Cu2ZnBr4 (space group P-42m), at 3 GPa
functional: HSE06
V/N: 23.9 Å^3/atom